Computed values

Within DD-PBE0 on HSE06 geometries, the point defect Cu<sub>Ga</sub> in monoclinic Ga<sub>2</sub>O<sub>3</sub> (charge 0, spin 1, on the Ga site with 6 O at a mean 2.00 Å, about Cs symmetry, nucleus: Ga with 6 O at 1.94 to 2.08 Å, 3.07 Å from the atom with the most spin, mean of 2 alike) (remark: the isotropic part lacks core polarization) is found to have an isotropic ⁶⁹Ga hyperfine coupling a of -13.8 MHz and an axial ⁶⁹Ga hyperfine coupling b (A∥ = a + 2b) of 0.28 MHz.
The F<sub>N</sub>-Vac<sub>Ga</sub> complex in wurtzite GaN (charge 0, spin 1/2, about C1 symmetry, nucleus: Ga with 4 N at 1.92 to 1.95 Å, 1.92 Å from the atom with the most spin) was studied in r²SCAN on HSE06 geometries (remark: the isotropic part lacks core polarization; in a test radical the isotropic part was over 25% off the all-electron value), where its isotropic ⁶⁹Ga hyperfine coupling a equals -107 MHz and its axial ⁶⁹Ga hyperfine coupling b (A∥ = a + 2b) equals 0.97 MHz.
The W<sub>In</sub>-Vac<sub>Zn</sub> complex in InGaZnO<sub>4</sub> (space group P2/m) (Ga and Zn ordered in rows, charge +2, spin 1/2, on the In site with 6 O at a mean 2.19 Å, about C1 symmetry, nucleus: Ga with 4 O at 1.85 to 1.88 Å, 2.54 Å from the atom with the most spin) was studied in DFT-HSE06 (remark: not fully relaxed; the isotropic part lacks core polarization), where its isotropic ⁶⁹Ga hyperfine coupling a equals -49.2 MHz and its axial ⁶⁹Ga hyperfine coupling b (A∥ = a + 2b) equals 0.76 MHz.